Compound  Space group  Case  Theory  Remark  Formation energy per atom [eV/atom]
carbon dioxide  P4<sub>2</sub>/mnm  initial structure: P42/mnm  LDA  -  -1.37
ordered VRhGa<sub>0.5</sub>Al<sub>0.5</sub>  P-6m2  -  PBEsol  -  -0.54
Li<sub>2</sub>InBS<sub>4</sub>  I-4  -  PBEsol  -  -0.88
ordered RuPSe<sub>0.5</sub>S<sub>0.5</sub>  P-1  P-1 atomic arrangement with 36% mixed pairs  r2SCAN  -  -0.60
BiSbTe  P4/nmm  -  PET-OMat-S (machine-learned potential)  -  0.04
Ag₂BeGeTe₄  Ama2  -  PBEsol  -  -0.07
Mg<sub>3</sub>Y<sub>4</sub>Sn  R-3m  -  HSE06  doubtful: it includes the strain energy of another functional's geometry  -0.35
ZrWV<sub>2</sub>C<sub>4</sub>  C2/m  -  r2SCAN  -  -0.48
Sc<sub>4</sub>Ge<sub>2</sub>N  I4/mmm  -  PET-OMat-S (machine-learned potential)  -  -1.11
Ti<sub>3</sub>N<sub>2</sub>  R-3c  -  MACE-MPA-0 (machine-learned potential)  -  -1.54
Hf<sub>2</sub>Ta<sub>3</sub>Al<sub>6</sub>  Cmmm  -  optB88-vdW  doubtful: it includes the strain energy of another functional's geometry  -0.20
ordered Cs<sub>0.5</sub>Rb<sub>0.5</sub>MgBi  P4mm  -  r2SCAN  -  -0.62